Simulation summary

At the Stillinger-Weber (force field) level, Zn$_4$HgSe$_2$Te$_3$ [#160] shows a lowest Γ-point phonon frequency excluding acoustic modes (imaginary reported as negative) of 29.29 cm-1.
According to PBEsol, C15 Cr$_2$Ti (uniaxial strain ε = +1% along [111]) has a lowest Γ-point phonon frequency excluding acoustic modes (imaginary reported as negative) of 232.8 cm-1.
According to SevenNet-0 (machine-learned potential), WHf$_2$Si$_6$ [#21] has a lowest Γ-point phonon frequency excluding acoustic modes (imaginary reported as negative) of 74.84 cm-1.
At the PBEsol level, Zn$_4$CuAu [#12] shows a lowest Γ-point phonon frequency excluding acoustic modes (imaginary reported as negative) of 70.84 cm-1, a λ of 0.358 and an electronic mean free path ℓ at room temperature of 16.37 nm.
At the HSE06 level, ZnCuTiMg [#216] (biaxially strained by +3% in the (110) plane) shows a lowest Γ-point phonon frequency excluding acoustic modes (imaginary reported as negative) of 100.5 cm-1.
According to r2SCAN, Y$_2$CN$_2$O$_2$ [#164] has a lowest Γ-point phonon frequency excluding acoustic modes (imaginary reported as negative) of 120.9 cm-1, a mean electronic dielectric constant ε$_∞$ of 3.797, a zero-frequency electronic refractive index (directional average) of 1.949 and a birefringence (n$_e$ − n$_o$) of 0.281.
According to PBEsol, In$_2$ZnS$_2$Se$_2$ [#5] has a lowest Γ-point phonon frequency excluding acoustic modes (imaginary reported as negative) of 69.81 cm-1.
According to PBEsol, AlKSe$_2$ [#5] has a lowest Γ-point phonon frequency excluding acoustic modes (imaginary reported as negative) of 28.78 cm-1, a mean electronic dielectric constant ε$_∞$ of 3.642 and a zero-frequency electronic refractive index (directional average) of 1.908.